the reaction Ru(cymene)(chd)* + O* → Ru(chd)* + cyclo[C(CH(CH3)2)CHCHC(CH3)(O)CHCH]* on Ru(10-11) (chd: 1,3-cyclohexadiene, cymene: p-cymene) was studied in optB88-vdW//rev-vdW-DF2 (remark: the same calculation in rev-vdW-DF2 missed its lab check; the path may rise further; only an estimate, as no saddle converged), where its ΔE‡ from the separately adsorbed reactants equals 1.56 eV. Within HSE06 on r²SCAN geometries, an O atom (bonded to 4 In; 2.79 Å from the defect) at an O vacancy with one H 2.5 Å away (charge -1; as H on metal; the missing O was bonded to 3 In; the metals nearest to the vacant site are In at 1.7 Å, In at 2.0 Å, In at 2.5 Å, In at 3.3 Å and In at 4.0 Å) in In2O3 in the amorphous state (remark: such values missed their lab check; a learned potential made the glass; it may ionize in a larger cell; metals trap two of the electrons, and in HSE06 such forms are almost never as stable as charge +1) is found to have a ¹⁷O NMR quadrupolar coupling parameter C_Q of -2.11 MHz. Within LC-ωPBE-D3(BJ)/SMD//B3LYP-D4, the aqueous cleavage of the Si-Si bond of SiH-Si at a corner of a ten-atom cage cut from silicon and capped with H, as on a (111) face (a cluster model of silicon) by water (helped by H3PO4) (microsolvated by 3 extra waters, 1 mol/L etchant, associative route) (remark: this method missed its lab check) is found to have a relative Gibbs energy of the pre-reactive complex (25 °C, separated reactants as zero) of 24.3 kJ/mol, a ΔG at 25 °C from the separated reactants to the first transition state (Si–O bond formation with hydrogen transfer) of 173.2 kJ/mol, a ΔG(INT1, adduct) at 25 °C relative to separated reactants of 155.3 kJ/mol, a free energy of intermediate 2, with the bond cleaved and a new group on the centre, relative to the isolated reactants at 25 °C of 151.5 kJ/mol and a Gibbs free energy of the product complex relative to the separated reactants at 25 °C of -0.1 kJ/mol. Within DFT (r2SCAN), Pt2Si (diplatinum silicide) (I4/mmm, no. 139) ((011)[100] shear loading, all other σij = 0) is found to have a deformation energy (8.3% strain in shear) of 36.3 meV/atom. Within DFT (r2SCAN), Hf0.5Zr0.5O2:(La,P) in the polar Pca2₁ phase, on 3.12% and 3.12% of cation sites respectively (stress-free, Hf15Zr15LaPO64 SQS supercell, one configuration) is found to have a mean strain-clamped static permittivity, electronic plus ionic of 24.8, a static relative permittivity εr along the long axis a at constant strain of 21.0, a clamped static relative permittivity along b of 26.6 and a static dielectric constant parallel to the polarization axis c at constant strain of 26.9. An O atom (bonded to Ru, and to O and Hf of the surface) of intact adsorbed RuO4 on clean monoclinic HfO2(001) surface (0.95 nm⁻² coverage) was studied in r²SCAN on r²SCAN+rVV10 geometries (remark: the surface is metastable, as it has a lower form; a bond of the surface opens; less sure, as electrons probably drifted into a level that the hole pulls down), where its final-state Bader charge of O, including the core-hole charge equals -0.35 e and its increase in the adsorbate's Bader electron population with the core hole (an overestimate of the charge transfer) equals 0.60. an intermediate of the gas-phase ligand exchange Cu(P(CH3)3)Cp + AlCl3 → Cu(P(CH3)3)Cl + AlCpCl2 (singlet state, old and new bonds both present) was studied in ωB97X-D3(BJ), where its entropy change from the isolated reactants at 298 K and 1 bar equals -178.7 J/(mol K) and its Hirshfeld group charge Q of the atoms originating from the first reactant equals 0.34 e. Within hybrid DFT (HSE06), an O vacancy with Mg in place of Hf beside it near the interface of amorphous HfO2 on amorphous In2O3 (d_int = 0.6 Å (in a-In2O3, from interface #1)) (remark: one site in one model; a lower state of another sort isn't counted; a lower structure may be missing; a hybrid's energy for a metal is a doubtful reference; not checked against measurements) is found to have a passivation reaction energy (negative if exothermic) exchanging atoms with hcp Mg and hcp Hf (Fermi level at mid-gap of amorphous In2O3) of 5.18 eV. A freestanding [111]-oriented nanowire, 0.43 nm in diameter, of HfN (hafnium nitride) (Fm-3m, no. 225) (periodic Hf5N5 cell of 10 atoms, current parallel to the wire, at 300 K) was studied in PBEsol on rescaled r²SCAN geometries (remark: not checked against measurements), where its conductance in the ballistic limit (Fermi energy shifted by -0.2 eV) equals 0.413 G₀, its conductance in the ballistic limit (Fermi energy shifted by -0.1 eV) equals 0.174 G₀, its conductance in the ballistic limit (Fermi energy shifted by +0.1 eV) equals 0.107 G₀ and its conductance in the ballistic limit (Fermi energy shifted by +0.2 eV) equals 0.381 G₀. Within hybrid DFT (HSE06), a silicon-for-boron substitution next to a vacancy on the nitrogen sublattice in BN (boron nitride) (F-43m, no. 216) (charge -1, spin 1/2, about C1 symmetry, nucleus: B with 3 N at 1.54 to 1.62 Å and 1 Si at 2.00 Å, 2.72 Å from the atom with the most spin) is found to have a CQ(¹¹B) of -2.24 MHz, an electric field gradient asymmetry parameter of 0.37, a net spin within the atom's Voronoi cell of 0.059 electrons, a net s-electron spin within the atom's projector augmented-wave sphere of 0.007 electrons and a PAW-sphere p spin population of the atom of 0.026 electrons. gaseous NbF5(NCMe) (name: (acetonitrile)pentafluoroniobium) was studied in binary-encounter-Bethe (BEB) theory on G0W0 levels//ωB97X-D3(BJ) (remark: not checked against measurements), where its electron-impact total ionization cross section (TICS) at 200 eV equals 14.1 Å², its electron-impact total ionization cross section (TICS) at 500 eV equals 9.12 Å² and its electron-impact total ionization cross section (TICS) at 1000 eV equals 5.75 Å². The band of the rock of NH2 bonded to Si (the lower in wavenumber of 2 such; one mode per cell) at the reacting site after the step Ru(chd)(CO)3 → Ru(chd)(CO)2* + CO (chd = 1,3-cyclohexadiene) on β-Si3N4(0001) with 6.0 NH2/nm² and 6.0 NH/nm² (1.5 nm² supercell) was studied in DFT-PBEsol (remark: such values missed their lab check in r2SCAN+rVV10; the product may have lower forms), where its band position (harmonic approximation) equals 831 cm⁻¹. Within PBEsol on r²SCAN geometries, a lanthanum-for-titanium substitution in TiSi (titanium monosilicide) (Pnma, no. 62) (remark: not checked against measurements) is found to have a solution energy of La relative to bulk La and bulk Ti of 3.18 eV. Within r²SCAN ΔSCF on HSE06 geometries, an Al atom (bonded to 4 O at 1.79 to 1.96 Å and 1 S at 2.29 Å; bonded to the added S; 2.2 Å into the amorphous Al2O3 from the interface) at an O vacancy with added S (charge 0; 0.1 Å into the amorphous Al2O3 from the interface) in a stack of a-Al2O3 on a-InGaZn4O7 (remark: atoms' shifts narrowly missed their lab check; one small model of the interface; includes a wider rearrangement of the stack; the frozen core made Al's shifts 12% off in test molecules) is found to have an Al 2p binding energy shift relative to the average inside the defect-free amorphous Al2O3 of -0.37 eV. Within r²SCAN+rVV10, the band of the Si-N stretch of NH2 bonded to Si (4 modes per cell) at the reacting site before the step N-H* + MoO2Cl2 → N-MoO2Cl* + HCl on dimerized Si(100)-(2×1) slab with one Si–NH2 and one Si–H bond per dimer (all Si–NH2 on the same side of the row) (1.2 nm² supercell) is found to have a harmonic vibrational frequency (intensity-weighted average) of 818 cm⁻¹ and a harmonic wavenumber after deuteration (H → D) of 777 cm⁻¹. Within HSE06 on r²SCAN geometries, a Zn atom (bonded to 3 O; to 4 O without the defect; 3.03 Å from the defect) at an O vacancy holding one H (charge -1; as H on metal; the missing O was bonded to 2 Ga and 1 Zn; nearest metals Zn at 1.7 Å, Ga at 1.9 Å, Zn at 2.5 Å, Zn at 3.0 Å and Ga at 3.1 Å) in amorphous Ga-Zn oxide (Ga:Zn = 1:1) (remark: such values missed their lab check; a learned potential made the glass; metals trap two of the electrons; includes a lasting rearrangement of the glass) is found to have a ⁶⁷Zn quadrupole coupling constant (C_Q) of 48.3 MHz. the homogeneous gas reaction in which ZrH2Cl2 and AlH3 swap ligands to yield ZrH3Cl and AlH2Cl was studied in collision-limit rate theory on ωB97M-V//ωB97X-D3(BJ) (remark: not checked against measurements; no saddle was found, and the real rate may be far lower; the pair may be trapped as a complex), where its upper limit to log10 of the reaction efficiency k/k_coll at 100 °C (high-pressure limit) equals -7.1, its upper limit to log10 of the reaction efficiency k/k_coll at 200 °C (high-pressure limit) equals -5.5, its upper limit to log10 of the reaction efficiency k/k_coll at 300 °C (high-pressure limit) equals -4.4 and its upper limit to log10 of the reaction efficiency k/k_coll at 400 °C (high-pressure limit) equals -3.7. Within rev-vdW-DF2, Ru(acac)2 adsorbed on Al-terminated RuAl(100) precovered with 13.6 O per nm² (1.61 nm² cell, acac: acetylacetonate) (remark: this method missed its lab check on clean surfaces; the surface itself rearranges; the layer rearranges into a lower form than its reference; an adsorbed state may be short-lived; the layer has a lower arrangement that the search missed; the search may have missed a lower arrangement of the layer; may include a further rebuilding of the surface; the clean surface was searched harder than the layer) is found to have an adsorption energy difference from the bare surface (positive if weaker) of 3.76 eV. Within DFT (r2SCAN), interstitial Co at the 30° Shockley partial in Ge (Fd-3m) (Burgers vector 1/6⟨112⟩, line along ⟨110⟩, glide plane (111), core structure: glide set, with its core atoms paired along the line, one defect per 16.1 Å of line) is found to have a nearest-neighbour distance of Co in the bulk, charge state +1 of 2.52 Å, a Löwdin atomic charge on Co in the bulk (q = +1) of 0.80 e and a Hirshfeld moment on the Co atom in the bulk crystal (q = +1) of 1.75 μB. the loss of one H atom from adsorbed HN(CH3)2 to the Pt(111) surface, leaving N(CH3)2* and H* was studied in r²SCAN+rVV10//rev-vdW-DF2 (remark: the same calculation in rev-vdW-DF2 missed its lab check), where its forward activation barrier from the adsorbed reactant equals 1.27 eV and its TS energy vs. gas-phase reactant equals -0.48 eV. Within ωB97M-V/SMD//B3LYP-D4, the aqueous cleavage of the In-P bond of In(OH)2(H2O)-PH2 (a cluster model of InP) by HF (2 further explicit waters, etchant at 1 mol/L, a path on which the metal first binds the new group) (remark: this method missed its lab check; includes the metal's uptake of water; the metal may hold too few waters) is found to have an electronic energy of the entrance-channel complex relative to the separated-reactant asymptote of -80.7 kJ/mol, a ΔE_TS1 for H transfer vs. separated reactants of 10.2 kJ/mol, an electronic energy of the first intermediate relative to the separated reactants (with the bond whole and no new group other than water on the metal) of -42.0 kJ/mol, an electronic energy of the second transition state relative to the separated reactants (In-F forms and In-O breaks) of -12.9 kJ/mol, an IM2 electronic energy vs. isolated reactants (non-water ligand added to metal, target bond unbroken) of -51.5 kJ/mol and a ΔEel of the In–P bond-breaking transition state TS3 vs. separated reactants of -45.8 kJ/mol. An oxygen-for-phosphorus substitution next to a sulfur-for-phosphorus substitution in zinc-blende indium phosphide (charge +1, spin 1/2, about Cs symmetry, nucleus: In with 4 P at 2.55 to 2.58 Å, 4.39 Å from the atom with the most spin, mean of 2 alike) was studied in hybrid DFT (HSE06) (remark: this charge is never the stable one; the isotropic part lacks core polarization), where its ¹¹⁵In hyperfine A-tensor eigenvalue with the smallest absolute value equals 99.3 MHz, its indium-115 hyperfine tensor eigenvalue with the second-largest absolute value equals 101 MHz and its ¹¹⁵In hyperfine A-tensor eigenvalue with the largest absolute value equals 114 MHz. Within rev-vdW-DF2, solid Ti(C9H27Si4)(NMe2)3 (C9H27Si4 has SMILES C[Si](C)(C)[Si-]([Si](C)(C)C)[Si](C)(C)C) (hypothetical molecular crystal built by substitution into the Hf analogue's structure, R3c, 2 f.u. per primitive cell) is found to have an average length of the Ti–N bonds of 1.898 Å, an average length of the Ti–Si bonds of 2.637 Å, a shortest intermolecular H···H distance of 2.14 Å, a shortest intermolecular carbon–hydrogen contact distance of 3.02 Å and a shortest intermolecular C···C distance of 3.70 Å. Within hybrid DFT (HSE06), one incorporated water molecule, molecular or as an OH pair, in amorphous Ga-Zn-O with atomic ratio Ga:Zn = 5:1 (remark: a learned potential made the glass; not checked against measurements, and a related check on crystals missed) is found to have a standard deviation over sites beside voids of the energy as two hydroxyls minus that as the intact molecule of 0.26 eV. a V_O–F complex near the m-HfO2(001)/a-SiO2 interface (d_int = 0.6 Å (in a-SiO2, from interface #1)) was studied in hybrid DFT (HSE06) (remark: one site in one model; not checked against measurements), where its passivation reaction energy (negative if exothermic) exchanging atoms with F2 molecules (Fermi level at mid-gap of monoclinic HfO2) equals -3.90 eV and its passivation reaction energy (negative if exothermic) from HF, releasing 1/2 H2 (Fermi level at mid-gap of monoclinic HfO2) equals -0.99 eV. Within hybrid DFT (HSE06), a magnesium-for-aluminum substitution next to a zirconium-for-aluminum substitution in α-alumina (R-3c, no. 167) (charge +1, spin 1/2, about C1 symmetry, nucleus: O with 3 Al at 1.86 to 1.95 Å and 1 Mg at 2.10 Å, 2.71 Å from the atom with the most spin) is found to have a PAW-sphere p spin population of the atom of 0.019 electrons. Within HSE06 ΔSCF on r²SCAN+rVV10 geometries, an O atom (bonded to C and Si, and to Si of the surface; O-C 1.44 Å, O-Si 1.92 Å, O-surface Si 1.75 Å) of intact adsorbed Si(nPr)(OMe)3 on dehydrated a-SiO2 (strained, exposed Si sites, 1.4 free OH nm⁻²) (0.69 nm⁻² coverage) (remark: not checked against measurements; one small patch, and a learned potential made the glass; the surface is metastable, as it has a lower form) is found to have a core-level O 1s binding-energy shift (relative to O bonded to C and Si in gaseous Si(nPr)(OMe)3, 1.42 and 1.64 Å from its heavy neighbours) of 1.62 eV. Within HSE06 (relaxed in HSE06), H_i in amorphous SnO2 (site mean) (remark: a learned potential made the glass; not checked against measurements; the RPA puts such levels lower in energy) is found to have a depth of the (+1/-1) level below the conduction band edge with only the hydride included in charge state -1 of -1.48 eV. Within DFT (r2SCAN), an O atom (bonded to 1 In and 2 Zn at 1.88 to 2.09 Å) in In-Ga-Zn oxide (amorphous, 3:1:1 metal atomic ratio) (non-defective cell, melt-quench realization 6) (remark: such values missed their lab check; a learned potential made the glass) is found to have a ¹⁷O NMR quadrupolar coupling parameter C_Q of 4.58 MHz and a quadrupolar asymmetry parameter ηQ of 0.77. Within r²SCAN+rVV10, the band of the wag of CH2 bonded to C and Ir (mixed with the rock of CH3 bonded to C; 2 modes per cell) at the reacting site after the step ZnEt* → Zn* + Et* (earlier: ZnEt2 dissociates at its bond to Et) on pristine Ir(111) (1.0 nm² supercell) (remark: such values missed their lab check in r2SCAN+rVV10; noisy force constants; the product may have lower forms) is found to have a harmonic vibrational frequency (intensity-weighted average) of 1160 cm⁻¹ and a harmonic wavenumber after deuteration (H → D) of 935 cm⁻¹. Within optB88-vdW//rev-vdW-DF2, the reaction ScI3(g) + 5/2 SiH2Cl2(g) → ScSi(s) + 3/2 SiI2(g) + 5 HCl(g) (remark: this method missed its lab check, putting depositions too far uphill) is found to have an electronic contribution to the reaction energy of 6.31 eV, a ΔrG at 200 °C, pi = 1 bar for every gas of 4.40 eV, a ΔrG at 300 °C, pi = 1 bar for every gas of 4.03 eV and a ΔrG at 400 °C, pi = 1 bar for every gas of 3.66 eV. Within ωB97M-V/C-PCM//B3LYP-D4, the aqueous Ge(OH)3-OSiH3 + H3PO4 reaction (Ge–O cleavage, SiGe oxide cluster model) (+1 explicit H₂O, etchant 1 mol/L, alternative associative pathway (not the lowest-barrier one found)) (remark: this method missed its lab check) is found to have an activation free energy at 25 °C (largest rise from the reactants or any earlier minimum) of 50.5 kJ/mol.